Relaxed structures from a DFT study of these cases:
- a Ga vacancy with added 3 H near the interface of Al2SiO5 on GaN(0001)
- a Ga vacancy near the interface of Al2SiO5 on GaN(0001)

They can include metastable forms and reference structures, such as a clean host or a free molecule. Learned potentials proposed many of the starting structures, and made any amorphous part.

A periodic cell (Al30Ga74H7N75O76Si15, charge +4), relaxed in r2SCAN:
277
Lattice="11.4785 0 0 -0.4415 11.47 0 0.5053 -0.5656 23.5528" pbc="T T T"
N 3.618 0.923 0.034
N 0.497 1.666 0.048
N 8.104 5.536 0.035
N 10.325 7.839 0.039
N 1.04 10.136 0.025
N 2.714 3.953 0.084
N 9.425 10.872 0.057
Ga 8.508 0.729 0.477
Ga 5.42 1.458 0.489
Ga 7.598 3.712 0.518
N 4.977 6.279 0.509
Ga 3.596 7.596 0.5
Ga 5.923 9.847 0.543
Ga 10.716 3.001 0.635
Ga 4.492 4.417 0.611
Ga 1.445 5.293 0.628
Ga 9.913 6.001 0.596
Ga 6.812 6.851 0.587
Ga 2.839 10.582 0.604
Ga 2.262 2.175 0.686
Ga 0.606 8.346 0.656
Ga 8.979 9.086 0.681
Ga -0.294 11.381 0.7
N 8.504 0.69 2.467
N 5.427 1.431 2.478
N 7.627 3.74 2.499
N 5.887 9.88 2.511
N 2.312 2.187 2.612
N 10.717 2.981 2.585
N 4.517 4.45 2.628
N 1.45 5.296 2.577
N 9.855 6.04 2.554
N 6.8 6.825 2.611
N 3.607 7.609 2.576
N 0.579 8.341 2.588
N 8.977 9.105 2.607
N 2.782 10.627 2.561
N -0.314 11.376 2.623
Ga 4.973 6.292 2.679
Ga 6.755 0.188 3.161
Ga 3.67 0.934 3.199
Ga 0.547 1.695 3.242
Ga 8.942 2.464 3.161
Ga 5.886 3.198 3.16
Ga 2.731 3.982 3.206
Ga 11.163 4.763 3.207
Ga 8.098 5.499 3.174
Ga 1.874 7.057 3.231
Ga 10.291 7.82 3.218
Ga 7.2 8.625 3.198
Ga 4.122 9.381 3.175
Ga 1.029 10.118 3.238
Ga 9.383 10.901 3.205
N 6.746 0.178 5.13
N 8.941 2.469 5.123
N 5.874 3.205 5.111
N 2.723 3.975 5.146
N 8.086 5.517 5.13
N 7.186 8.62 5.148
N 4.098 9.389 5.132
N 3.651 0.943 5.162
N 0.548 1.694 5.189
N 11.163 4.761 5.156
N 1.85 7.064 5.168
N 10.275 7.835 5.172
N 1.009 10.123 5.191
N 9.386 10.898 5.159
N 4.955 6.289 5.576
Ga 6.82 6.832 5.73
Ga 11.591 -0.084 5.826
Ga 8.506 0.697 5.787
Ga 5.418 1.44 5.787
Ga 2.308 2.197 5.821
Ga 10.703 2.979 5.785
Ga 7.622 3.735 5.773
Ga 4.491 4.38 5.76
Ga 1.441 5.273 5.807
Ga 9.855 6.041 5.778
Ga 3.563 7.665 5.792
Ga 0.551 8.354 5.834
Ga 8.957 9.122 5.795
Ga 5.852 9.877 5.8
Ga 2.767 10.642 5.829
H 4.891 6.256 6.605
N 8.512 0.696 7.738
N 5.404 1.469 7.734
N 10.709 2.98 7.736
N 7.621 3.742 7.722
N 4.473 4.349 7.676
N 9.867 6.044 7.724
N 6.889 6.863 7.695
N 3.522 7.697 7.7
N 11.589 -0.093 7.79
N 2.305 2.191 7.784
N 1.449 5.277 7.751
N 0.566 8.363 7.793
N 8.959 9.115 7.753
N 5.845 9.882 7.757
N 2.765 10.628 7.795
H 5.966 6.57 8.011
Ga 8.119 5.508 8.336
Ga 6.745 0.208 8.37
Ga 3.663 0.941 8.429
Ga 0.528 1.699 8.406
Ga 8.954 2.477 8.383
Ga 5.852 3.274 8.394
Ga 2.768 4.011 8.415
Ga 11.174 4.753 8.373
Ga 1.904 7.047 8.429
Ga 10.279 7.825 8.383
Ga 7.198 8.64 8.4
Ga 9.376 10.889 8.42
Ga 4.099 9.328 8.472
Ga 1.008 10.14 8.489
H 4.732 6.229 9.49
N 8.071 5.548 10.246
N 6.718 0.227 10.287
N 8.948 2.498 10.337
N 5.817 3.267 10.326
N 11.165 4.759 10.314
N 10.291 7.818 10.33
N 7.148 8.584 10.338
N 3.642 0.926 10.388
N 0.499 1.693 10.361
N 2.732 4.007 10.372
N 1.885 7.061 10.353
N 4.073 9.311 10.415
N 9.312 10.875 10.388
N 4.906 6.265 10.497
N 0.98 10.171 10.495
Ga 2.277 2.207 10.898
Ga 7.597 3.793 10.876
Ga 9.83 6.034 10.882
Ga 6.725 6.781 10.901
Ga 5.837 9.9 10.944
Ga 8.449 0.729 10.976
Ga 5.405 1.468 10.961
Ga 10.697 3.009 10.988
Ga 1.426 5.301 10.988
Ga 0.573 8.331 10.981
Ga 8.917 9.058 10.994
Ga 11.488 -0.06 11.054
Ga 4.482 4.469 11.085
Ga 2.807 10.614 11.134
Ga 3.593 7.565 11.192
H 9.083 8.837 12.514
O 7.55 3.82 12.713
O 9.771 5.665 12.713
O 6.812 6.401 12.678
O 5.978 10.367 12.656
O 8.348 1.066 12.842
O 5.446 1.805 12.816
O 2.219 2.07 12.757
O 0.9 8.182 12.79
O 11.068 0.353 12.895
O 11.088 3.146 12.883
O 4.134 4.146 12.916
O 1.158 5.459 12.868
O 3.288 10.477 12.9
O 3.523 7.119 12.951
Al 7.11 2.248 13.425
Al 0.594 1.759 13.502
Al 11.122 4.819 13.498
Al 8.165 5.426 13.514
Al 3.853 2.231 13.61
Al 2.1 6.663 13.825
Al 9.5 0.152 13.889
O 8.1 10.064 14.048
Si 6.405 10.059 14.149
Si 0.5 8.831 14.221
Al 6.321 7.03 14.295
Si 4.242 4.756 14.446
O 1.293 10.22 14.439
Si 2.829 10.808 14.398
O 10.439 8.93 14.517
O 8.103 7.03 14.61
O 5.884 8.629 14.641
O 3.414 0.913 14.687
O 5.519 5.593 14.848
O 8.694 4.461 14.88
Al 8.798 8.611 14.922
O 7.142 2.311 15.101
O 4.076 3.244 15.133
O 2.887 5.478 15.067
O 1.088 7.542 15.117
O 6.455 -0.314 15.229
O 0.681 1.654 15.186
O 11.162 5.205 15.269
O 9.72 0.678 15.498
O 3.505 10.27 15.844
Si 9.723 4.714 16.016
Al 11.52 6.721 16.469
O 8.503 9.171 16.491
Al 0.97 0.752 16.58
Si 6.641 2.404 16.573
Al 5.53 -0.347 16.679
Al 3.528 2.351 16.696
O 10.053 3.314 16.82
O 5.255 1.509 16.851
O 1.714 3.451 16.854
Al 2.697 4.996 16.895
O 9.668 6.077 16.942
O 0.673 10.508 16.877
Al 9.447 1.354 17.035
O 6.527 3.878 17.162
O 2.605 0.928 17.283
O 1.424 6.142 17.425
Al 2.566 10.596 17.379
O 3.856 6.577 17.474
O 6.729 6.818 17.536
O 11.074 8.096 17.466
O 7.741 1.643 17.586
Al 11.674 3.211 17.648
O 3.89 3.835 17.732
O 11.265 1.371 17.885
Si 8.096 9.702 17.912
O 6.497 10.192 17.893
Si 0.324 9.376 18.009
O 9.351 -0.302 18.234
Al 8.42 6.749 18.171
Si 5.295 6.89 18.221
O 1.97 9.011 18.185
O 4.118 10.774 18.214
Al 2.433 7.295 18.382
Al 5.452 4.019 18.495
O 8.366 8.419 18.897
O 11.317 4.185 19.043
O 4.877 8.185 19.11
Al 5.277 9.885 19.14
O 11.208 10.176 19.245
Al 10.716 0.138 19.275
O 8.777 5.338 19.277
O 5.366 5.605 19.307
Al 7.566 1.917 19.441
O 9.222 2.603 19.434
Si 9.799 4.16 19.624
O 6.152 2.942 19.682
O 2.256 6.935 20.017
O 7.409 0.358 20.229
O 10.691 0.934 20.906
O 5.484 10.01 20.937
Al 5.602 6.013 21.004
O 10.218 3.89 21.248
O 1.767 -0.358 21.287
O 1.438 2.576 21.301
O 2.436 4.703 21.312
O 9.485 7.233 21.269
O 6.395 7.525 21.259
O 3.01 9.113 21.337
O 8.146 9.821 21.346
O 7.724 2.473 21.384
O 0.325 8.631 21.422
Al 9.474 2.225 21.509
O 4.6 2.391 21.454
O 0.467 6.054 21.47
Si 2.428 6.332 21.492
Si 6.88 10.794 21.451
Si 6.146 2.987 21.555
Al 0.536 4.226 21.575
O 4.108 6.707 21.621
Al 8.019 8.105 21.585
Al 4.65 8.502 21.604
Al 0.84 0.997 21.738
O 6.152 4.6 21.733
Al 3.092 3.149 21.78
Si 10.963 7.311 21.838
Si 1.577 9.616 21.796
H 4.079 0.382 22.565
H 8.62 4.999 22.567
H 9.923 10.24 22.589
N 7.229 -0.361 23.234
N 9.499 1.939 23.411
N 2.337 6.524 23.386
N 6.319 2.674 23.465
N 11.728 4.172 23.506
N 7.787 8.031 23.529
N 4.681 8.774 23.509

A periodic cell (Al30Ga74H7N75O76Si15), relaxed in r2SCAN:
277
Lattice="11.4785 0 0 -0.4415 11.47 0 0.5053 -0.5656 23.5528" pbc="T T T"
N 3.589 0.924 0.02
N 7.24 8.607 0.034
N 0.995 10.136 0.034
N 0.469 1.664 0.057
N 2.697 3.964 0.081
N 8.077 5.554 0.07
N 10.282 7.847 0.057
N 9.383 10.872 0.073
Ga 8.461 0.725 0.497
Ga 5.386 1.494 0.49
Ga 7.574 3.736 0.544
Ga 3.64 7.534 0.534
Ga 10.689 3.005 0.647
Ga 4.51 4.517 0.576
Ga 1.416 5.295 0.623
Ga 9.877 6.006 0.608
Ga 6.699 6.828 0.618
Ga 5.851 9.833 0.556
Ga 2.818 10.556 0.583
Ga 2.246 2.191 0.682
Ga 0.584 8.333 0.651
Ga 8.937 9.081 0.719
Ga -0.33 11.379 0.715
N 8.475 0.688 2.478
N 5.4 1.442 2.47
N 7.604 3.741 2.508
N 4.513 4.497 2.548
N 3.618 7.563 2.529
N 5.852 9.881 2.519
N 2.757 10.621 2.546
N 2.294 2.191 2.607
N 10.694 2.981 2.592
N 1.426 5.295 2.573
N 9.828 6.04 2.565
N 6.726 6.81 2.571
N 0.561 8.335 2.583
N 8.948 9.099 2.634
N -0.344 11.378 2.632
Ga 5.842 3.224 3.147
Ga 6.72 0.185 3.164
Ga 3.648 0.926 3.189
Ga 0.531 1.7 3.247
Ga 8.914 2.469 3.172
Ga 2.748 3.997 3.18
Ga 11.142 4.77 3.215
Ga 8.046 5.528 3.182
Ga 4.953 6.291 3.164
Ga 1.881 7.063 3.22
Ga 10.273 7.816 3.232
Ga 7.157 8.591 3.206
Ga 4.084 9.348 3.161
Ga 1.006 10.115 3.232
Ga 9.352 10.895 3.224
N 6.727 0.182 5.127
N 8.931 2.464 5.129
N 5.846 3.222 5.105
N 2.74 3.988 5.14
N 8.048 5.523 5.132
N 4.945 6.29 5.125
N 7.155 8.594 5.149
N 4.076 9.365 5.123
N 3.636 0.936 5.151
N 0.543 1.695 5.194
N 11.148 4.763 5.161
N 1.864 7.065 5.166
N 10.268 7.829 5.179
N 0.992 10.121 5.182
N 9.368 10.889 5.17
Ga 4.517 4.5 5.708
Ga 3.642 7.579 5.736
Ga 11.575 -0.09 5.827
Ga 8.49 0.691 5.791
Ga 5.401 1.452 5.771
Ga 2.315 2.212 5.806
Ga 10.693 2.98 5.785
Ga 7.606 3.742 5.763
Ga 1.437 5.276 5.789
Ga 9.811 6.036 5.784
Ga 6.707 6.8 5.819
Ga 0.554 8.342 5.826
Ga 8.918 9.096 5.801
Ga 5.837 9.864 5.785
Ga 2.759 10.624 5.811
N 8.508 0.694 7.742
N 5.393 1.45 7.723
N 10.711 2.981 7.738
N 7.614 3.733 7.72
N 4.509 4.416 7.67
N 1.452 5.282 7.745
N 9.84 6.032 7.726
N 6.704 6.797 7.716
N 3.597 7.653 7.689
N 5.834 9.871 7.742
N 11.575 -0.09 7.794
N 2.317 2.22 7.781
N 0.581 8.356 7.784
N 8.934 9.102 7.753
N 2.746 10.634 7.781
H 4.894 5.331 7.915
H 4.41 7.087 7.94
Ga 6.734 0.188 8.341
Ga 8.012 5.569 8.299
Ga 7.139 8.527 8.35
Ga 3.647 0.934 8.407
Ga 0.532 1.7 8.391
Ga 8.95 2.481 8.37
Ga 5.864 3.214 8.364
Ga 2.751 4.016 8.404
Ga 11.156 4.766 8.357
Ga 1.891 7.055 8.405
Ga 10.27 7.823 8.355
Ga 4.082 9.382 8.432
Ga 9.353 10.866 8.422
Ga 0.992 10.141 8.469
H 4.905 6.254 9.544
N 8.08 5.55 10.241
N 6.721 0.228 10.269
N 8.958 2.495 10.336
N 5.82 3.266 10.311
N 11.183 4.759 10.314
N 1.911 7.062 10.338
N 10.31 7.814 10.296
N 7.151 8.573 10.307
N 3.645 0.92 10.381
N 0.511 1.696 10.359
N 2.754 4.011 10.371
N 4.075 9.306 10.384
N 9.317 10.863 10.406
N 0.984 10.175 10.487
N 4.936 6.265 10.561
Ga 5.412 1.46 10.939
Ga 2.291 2.204 10.889
Ga 7.61 3.8 10.852
Ga 9.839 6.04 10.85
Ga 6.761 6.794 10.914
Ga 0.575 8.329 10.945
Ga 5.858 9.884 10.9
Ga 11.491 -0.061 11.05
Ga 8.449 0.719 10.962
Ga 10.707 3.01 10.978
Ga 1.442 5.307 10.974
Ga 8.918 9.023 11.003
Ga 4.503 4.465 11.097
Ga 2.816 10.601 11.116
Ga 3.612 7.572 11.185
H 9.037 8.665 12.485
O 5.999 10.348 12.614
O 7.572 3.834 12.702
O 9.802 5.676 12.704
O 6.854 6.411 12.702
O 8.351 1.088 12.834
O 5.454 1.823 12.797
O 2.24 2.092 12.752
O 0.929 8.185 12.754
O 11.092 0.375 12.907
O 11.108 3.159 12.887
O 4.156 4.16 12.948
O 1.2 5.452 12.878
O 3.302 10.423 12.881
O 3.554 7.124 12.955
Al 7.114 2.264 13.41
Al 0.62 1.779 13.518
Al 11.146 4.833 13.494
Al 8.202 5.431 13.511
Al 3.868 2.231 13.618
Al 2.154 6.643 13.836
Al 9.508 0.185 13.887
O 8.138 10.098 14.012
Si 6.451 10.083 14.1
Si 0.543 8.823 14.186
Al 6.366 7.042 14.309
O 1.333 10.203 14.444
Si 2.874 10.783 14.379
Si 4.283 4.755 14.483
O 10.49 8.904 14.495
O 3.464 0.88 14.645
O 8.142 7.034 14.641
O 5.954 8.652 14.637
O 8.757 4.472 14.881
O 5.563 5.599 14.868
Al 8.833 8.642 14.858
O 7.098 2.408 15.08
O 2.952 5.503 15.129
O 1.143 7.541 15.091
O 6.472 -0.274 15.161
O 0.794 1.734 15.192
O 4.09 3.239 15.157
O 11.197 5.242 15.272
O 9.73 0.76 15.467
O 3.553 10.268 15.844
Si 9.765 4.753 16.034
Al 0.087 6.756 16.448
O 8.621 9.248 16.427
Al 1.061 0.827 16.575
Si 6.669 2.442 16.577
Al 5.611 -0.373 16.652
O 5.304 1.523 16.85
Al 3.627 2.404 16.774
O 10.106 3.366 16.862
O 0.754 10.58 16.876
Al 9.492 1.375 17.013
O 1.773 3.514 16.988
Al 2.776 5.049 16.994
O 9.698 6.11 16.962
O 6.605 3.898 17.22
O 2.686 0.978 17.305
O 1.456 6.188 17.431
O 11.147 8.153 17.413
Al 2.653 10.637 17.391
O 7.773 1.61 17.522
Al 11.713 3.243 17.716
O 3.885 6.613 17.699
O 6.706 6.79 17.727
O 4.008 3.89 17.767
Si 8.139 9.71 17.84
O 6.526 10.138 17.76
O 11.309 1.393 17.886
Si 0.383 9.429 17.976
O 9.359 -0.271 18.241
Al 8.427 6.74 18.23
O 2.018 9.062 18.196
O 4.205 10.81 18.216
Si 5.318 6.905 18.523
Al 2.408 7.334 18.455
Al 5.568 4.088 18.601
O 8.434 8.449 18.828
O 11.312 4.11 19.169
Al 5.436 10.07 19.22
O 11.237 10.2 19.214
Al 10.745 0.156 19.257
O 8.815 5.309 19.271
O 4.961 8.311 19.275
Al 7.541 1.725 19.382
O 9.164 2.542 19.434
O 6.203 2.816 19.636
O 5.387 5.592 19.551
Si 9.751 4.089 19.662
O 7.086 0.08 19.961
O 2.064 6.964 20.056
O 10.68 0.903 20.908
O 5.35 10.025 21.083
O 1.744 -0.372 21.294
O 7.668 1.971 21.339
O 1.416 2.565 21.299
O 10.112 3.811 21.29
O 2.328 4.724 21.302
O 9.388 7.302 21.289
O 6.356 7.496 21.339
O 8.043 9.858 21.335
O 4.611 2.611 21.409
O 0.233 8.645 21.445
O 2.93 9.047 21.356
Al 9.436 2.138 21.545
Si 6.243 2.932 21.511
O 6.701 4.475 21.495
Al 5.674 5.873 21.504
O 0.275 6.018 21.463
Si 2.424 6.352 21.495
O 4.055 6.679 21.499
Al 4.609 8.436 21.525
Si 6.756 10.804 21.476
Al 0.457 4.23 21.561
Al 7.933 8.14 21.686
Al 0.832 0.989 21.756
Al 3.05 3.203 21.787
Si 1.52 9.591 21.81
Si 10.872 7.313 21.852
H 4.046 0.358 22.552
H 8.547 5.001 22.602
H 9.893 10.229 22.607
N 7.181 -0.341 23.249
N 9.469 1.932 23.434
N 6.317 2.691 23.413
N 2.315 6.522 23.366
N 11.692 4.168 23.506
N 5.476 5.716 23.524
N 4.631 8.737 23.49

A periodic cell (Al30Ga74H7N75O76Si15, charge +2), relaxed in r2SCAN:
277
Lattice="11.4785 0 0 -0.4415 11.47 0 0.5053 -0.5656 23.5528" pbc="T T T"
N 3.593 0.923 0.021
N 4.976 6.281 -0.002
N 7.247 8.61 0.024
N 1.002 10.137 0.033
N 0.471 1.666 0.055
N 2.699 3.962 0.075
N 8.079 5.558 0.072
N 10.293 7.847 0.054
N 9.39 10.877 0.068
Ga 8.466 0.729 0.485
Ga 5.389 1.49 0.487
Ga 7.575 3.735 0.536
Ga 3.628 7.546 0.51
Ga 5.857 9.84 0.538
Ga 10.689 3.009 0.633
Ga 4.502 4.513 0.576
Ga 1.417 5.294 0.612
Ga 9.886 6.006 0.594
Ga 6.709 6.838 0.606
Ga 0.592 8.336 0.648
Ga 2.823 10.556 0.576
Ga 2.246 2.188 0.673
Ga 8.947 9.086 0.701
Ga -0.323 11.381 0.707
N 8.482 0.689 2.474
N 5.404 1.443 2.472
N 7.607 3.74 2.506
N 3.625 7.561 2.514
N 5.858 9.884 2.51
N 2.768 10.614 2.545
N 2.3 2.184 2.603
N 10.698 2.979 2.585
N 4.514 4.499 2.554
N 1.432 5.292 2.567
N 9.839 6.04 2.557
N 6.732 6.814 2.576
N 0.575 8.332 2.584
N 8.964 9.102 2.623
N -0.332 11.375 2.628
Ga 5.845 3.222 3.144
Ga 6.727 0.188 3.157
Ga 3.655 0.919 3.187
Ga 0.536 1.697 3.24
Ga 8.921 2.466 3.164
Ga 2.746 3.987 3.175
Ga 11.151 4.764 3.205
Ga 8.062 5.522 3.159
Ga 4.954 6.291 3.153
Ga 1.894 7.053 3.222
Ga 10.287 7.814 3.22
Ga 7.173 8.607 3.178
Ga 4.097 9.34 3.162
Ga 1.018 10.112 3.231
Ga 9.363 10.899 3.213
N 6.73 0.186 5.124
N 8.931 2.467 5.124
N 5.845 3.226 5.105
N 2.739 3.981 5.134
N 8.065 5.523 5.12
N 4.961 6.289 5.124
N 7.175 8.61 5.131
N 4.088 9.35 5.124
N 3.641 0.927 5.15
N 0.545 1.694 5.188
N 11.153 4.759 5.154
N 1.88 7.055 5.165
N 10.283 7.83 5.172
N 1.003 10.117 5.182
N 9.378 10.896 5.161
Ga 4.509 4.497 5.708
Ga 6.735 6.814 5.697
Ga 11.586 -0.09 5.824
Ga 8.492 0.694 5.787
Ga 5.4 1.455 5.772
Ga 2.314 2.202 5.806
Ga 10.694 2.978 5.784
Ga 7.605 3.74 5.755
Ga 1.438 5.273 5.794
Ga 9.83 6.039 5.77
Ga 3.653 7.57 5.819
Ga 0.574 8.34 5.831
Ga 8.942 9.109 5.784
Ga 5.837 9.873 5.779
Ga 2.77 10.613 5.821
N 6.825 6.855 7.648
N 8.506 0.692 7.737
N 5.388 1.475 7.722
N 10.702 2.978 7.735
N 7.602 3.74 7.712
N 4.464 4.422 7.667
N 1.438 5.272 7.744
N 9.837 6.038 7.715
N 3.611 7.603 7.716
N 8.957 9.107 7.738
N 5.837 9.879 7.735
N 11.583 -0.1 7.789
N 2.305 2.191 7.775
N 0.583 8.349 7.785
N 2.765 10.614 7.784
H 4.596 5.397 7.932
H 5.868 6.67 7.945
Ga 6.723 0.206 8.345
Ga 8.076 5.519 8.318
Ga 3.653 0.919 8.417
Ga 0.525 1.69 8.399
Ga 8.944 2.475 8.377
Ga 5.842 3.246 8.377
Ga 2.714 3.982 8.409
Ga 11.158 4.76 8.367
Ga 1.937 7.043 8.415
Ga 10.285 7.82 8.367
Ga 7.187 8.635 8.365
Ga 4.091 9.29 8.441
Ga 9.366 10.878 8.425
Ga 1.009 10.131 8.478
H 4.723 6.328 9.543
N 8.064 5.556 10.233
N 6.712 0.235 10.265
N 8.944 2.5 10.334
N 5.806 3.28 10.313
N 11.166 4.76 10.313
N 1.899 7.059 10.349
N 10.3 7.814 10.3
N 7.146 8.579 10.296
N 3.639 0.922 10.382
N 0.499 1.695 10.357
N 2.735 4.008 10.369
N 4.071 9.303 10.395
N 9.311 10.864 10.399
N 4.907 6.28 10.544
N 0.981 10.174 10.485
Ga 5.402 1.469 10.947
Ga 2.279 2.202 10.898
Ga 7.594 3.801 10.867
Ga 9.829 6.043 10.869
Ga 6.734 6.798 10.909
Ga 5.84 9.897 10.906
Ga 8.44 0.721 10.97
Ga 10.696 3.009 10.989
Ga 1.426 5.308 10.991
Ga 0.571 8.33 10.955
Ga 8.912 9.035 11.007
Ga 11.488 -0.061 11.059
Ga 4.48 4.476 11.101
Ga 2.812 10.603 11.127
Ga 3.59 7.585 11.222
H 9.033 8.677 12.488
O 6.02 10.357 12.611
O 7.561 3.834 12.708
O 9.785 5.675 12.706
O 6.835 6.412 12.686
O 8.35 1.085 12.834
O 5.45 1.823 12.799
O 2.23 2.087 12.754
O 0.913 8.187 12.755
O 11.087 0.371 12.905
O 11.097 3.156 12.885
O 4.141 4.16 12.944
O 1.181 5.449 12.886
O 3.307 10.415 12.885
O 3.542 7.12 12.979
Al 7.111 2.259 13.418
Al 0.611 1.777 13.525
Al 11.126 4.828 13.51
Al 8.186 5.432 13.524
Al 3.859 2.225 13.622
Al 9.506 0.176 13.891
Al 2.142 6.629 13.858
O 8.134 10.086 14.023
Si 6.445 10.081 14.107
Si 0.532 8.821 14.191
Al 6.341 7.043 14.3
O 1.327 10.199 14.442
Si 2.868 10.776 14.384
Si 4.277 4.748 14.484
O 10.476 8.898 14.493
O 3.453 0.875 14.643
O 8.119 7.029 14.629
O 5.93 8.653 14.627
O 8.77 4.466 14.877
O 5.562 5.589 14.857
Al 8.824 8.627 14.875
O 7.112 2.401 15.086
O 2.945 5.493 15.135
O 1.132 7.54 15.095
O 6.468 -0.273 15.162
O 0.777 1.74 15.198
O 4.089 3.233 15.156
O 11.194 5.242 15.284
O 9.73 0.753 15.469
O 3.55 10.267 15.848
Si 9.762 4.752 16.045
O 8.605 9.215 16.447
Al 0.078 6.76 16.454
Al 1.059 0.839 16.585
Si 6.675 2.444 16.58
Al 5.604 -0.372 16.654
Al 3.632 2.402 16.779
O 5.31 1.527 16.856
O 10.099 3.375 16.889
O 0.745 10.59 16.878
Al 9.494 1.369 17.016
O 1.761 3.512 17.005
Al 2.761 5.043 16.994
O 9.687 6.117 16.963
O 6.611 3.903 17.216
O 2.687 0.983 17.307
O 1.45 6.188 17.433
O 11.14 8.157 17.418
Al 2.646 10.642 17.393
O 7.78 1.622 17.534
Al 11.705 3.249 17.742
O 3.885 6.628 17.689
O 6.7 6.805 17.715
O 4.006 3.898 17.763
O 6.52 10.142 17.766
O 11.3 1.398 17.898
Si 8.131 9.708 17.853
Si 0.377 9.436 17.976
O 9.358 -0.275 18.239
Al 8.421 6.753 18.224
O 2.013 9.069 18.193
O 4.199 10.815 18.218
Al 2.404 7.344 18.438
Si 5.312 6.925 18.505
Al 5.566 4.1 18.584
O 8.417 8.453 18.857
O 11.311 4.117 19.205
Al 5.43 10.081 19.219
O 11.237 10.199 19.223
Al 10.741 0.151 19.26
O 8.799 5.322 19.277
O 4.959 8.314 19.294
Al 7.535 1.739 19.382
O 9.155 2.556 19.475
O 5.39 5.606 19.54
O 6.206 2.848 19.649
Si 9.739 4.109 19.677
O 7.092 0.095 19.965
O 2.087 6.974 20.047
O 10.673 0.906 20.91
O 5.358 10.033 21.083
O 1.749 -0.363 21.299
O 1.41 2.565 21.294
O 10.098 3.84 21.308
O 2.34 4.718 21.29
O 9.403 7.286 21.293
O 6.362 7.499 21.338
O 8.052 9.867 21.34
O 7.65 1.981 21.358
O 4.602 2.567 21.415
Al 5.656 5.891 21.427
O 0.238 8.654 21.445
O 2.935 9.055 21.354
Al 9.428 2.153 21.527
Si 6.221 2.918 21.509
Al 0.46 4.226 21.528
O 6.648 4.48 21.529
O 0.326 6.036 21.471
Si 2.401 6.345 21.487
O 4.046 6.678 21.513
Al 4.607 8.444 21.5
Si 6.763 10.811 21.47
Al 0.824 0.991 21.749
Al 7.947 8.144 21.659
Al 3.047 3.191 21.775
Si 10.889 7.319 21.848
Si 1.525 9.6 21.803
H 4.051 0.359 22.552
H 8.557 5.01 22.604
H 9.899 10.239 22.6
N 7.186 -0.339 23.25
N 9.467 1.938 23.427
N 6.31 2.694 23.426
N 2.318 6.519 23.367
N 11.697 4.17 23.494
N 4.637 8.739 23.48
